DFT-r2SCAN predicts that NaCa2AsTe4 (Cm) has a theoretical density of 4.66 g/cm3, a formation energy with respect to competing phases of 83 meV atom⁻¹ and a cohesive energy of 3.26 eV/atom.
vdW-DF3-opt2 predicts that ScOCl (R-3m, #166) has an E_form of -3.21 eV/atom. Experimentally, ScOCl (Pmmn) has a formation enthalpy of -957.3 kJ/mol, or -3.307 eV/atom (298 K).
DFT-r2SCAN predicts that SrMg2Cd (Cmcm, #63) has a width of the hyperbolic energy window of 0.00 eV, a C* of 3, a lightness in CIE L*a*b* colour space of 87, a CIELAB a* of -2, a b* component in CIE L*a*b* color space of -2 and a lowest of the three principal plasma energies of 3.56 eV.
r²SCAN, from the optical spectrum gives MgCu2Al (P3m1) a Drude plasma energy ħω_p of 5.68 eV.
PET-OMAD, anharmonic (SCPH), static frequency at 300 K (on a structure that the potential relaxed and DFT didn't) gives AgCaBr3 (R3c, #161) (temperature: 300) a static SCPH frequency of the lowest zone-center optical mode at room temperature using an MLIP of 37 cm-1.
DFT-r2SCAN predicts that LiMg2Bi (Fm-3m, #225) has a magnetization M of 0.00 Bohr magnetons per atom.
DD-r²SCANH with spin-orbit coupling predicts that YOBr (P4/nmm, #129) has a calculated VBM–CBM gap of 6.62 eV.
r²SCAN+rVV10 gives KAuSe (Cmme, #67) a static relative permittivity of 6.6.